Calculated properties

HISS predicts that CsCl-type GaRh has a computed electronic band gap of 0.0 eV.